Computed values

DFT-r2SCAN predicts that N at a vacancy trap site in Pt (Fm-3m) (N coordinated by 4 Pt, vacancy formation energy included, N from NH3 releasing H2) (remark: not checked against measurements; run without spin, though r2SCAN would give the crystal moments; a site further from the vacancy may bind it more) has an energy of solution ΔE_sol (ZPE not included) of 3.45 eV and a solution energy E_sol including zero-point energy of 3.06 eV.

B2GP-PLYP-D3(BJ)//ωB97X-D3(BJ) gives the gas-phase ion-pair formation e⁻ + CuCl(C2Me2) → CuCl⁻ + MeC≡CMe⁺ + e⁻ (C2Me2: 2-butyne) (remark: not checked against measurements) a minimum energy thermochemically required for the reaction at 0 K of 9.91 eV.

optB86b-vdW predicts that a parallel-aligned WS2 bilayer undergoing in-plane interlayer translation from AbA BcB to AbA CaC registry (0.5 GPa pressure applied perpendicular to the layers, first letter is the lowest site, anion sites in capitals) (remark: not checked against measurements; sensitive to the choice of valence shells) has a barrier height along the sliding path of 17.53 meV per unit cell, a sliding barrier per area ΔE/A of 2.016 meV/Å^2 and a maximum interlayer shear stress of 557 MPa.

rev-vdW-DF2 predicts that *CH2NH → *CH2N + *H on Mo5Si3(110) (Si-terminated) (remark: not checked against measurements) has a ΔEr (each adsorbed species calculated separately) of -0.08 eV.

PBEsol on r2SCAN geometries predicts that an intrinsic stacking fault (ISF) on the (111) plane of random zincblende InP0.5As0.5 (no solute enrichment or depletion) (remark: the same calculation in r2SCAN missed its lab check) has a stacking fault energy (SFE) of 23.6 mJ/m².

PBEsol ΔSCF on r2SCAN+rVV10 geometries predicts that an O atom (in C5MoO5; bonded to C; O-C 1.14 Å; one of 2 alike) of the adsorbed product of the step Mo(CO)6 → Mo(CO)5* + CO on hydroxylated monoclinic HfO2(-111), with 2.3 terminal OH and 2.3 bridging OH per nm² (coverage 0.76 per nm²) (remark: not checked against measurements; the product may have lower forms) has a core-level O 1s binding-energy shift (relative to O bonded to C in gaseous hexacarbonylmolybdenum) of -1.21 eV.

B2GP-PLYP-D3(BJ)//ωB97X-D3(BJ) gives the process e⁻ + RuF3(OH) → RuF3 + OH⁻ (dissociative attachment, gas phase) (remark: not checked against measurements; a ground state's spin is unsure) a minimum energy thermochemically required for the reaction at 0 K of 1.02 eV.

r2SCAN+rVV10//rev-vdW-DF2 gives BH3* decomposition to BH2* and H* on the (0001) face of ruthenium carrying 2.5 acetylacetonate groups per square nanometer (1.59 nm² cell, acac: acetylacetonate) (remark: the same calculation in rev-vdW-DF2 missed its lab check on clean surfaces' barriers; the clean surface's cell may differ in width; the top lies below the separated reactants or products) a difference in gas-referenced transition-state energy between the covered and clean surfaces (covered − clean) of 0.27 eV.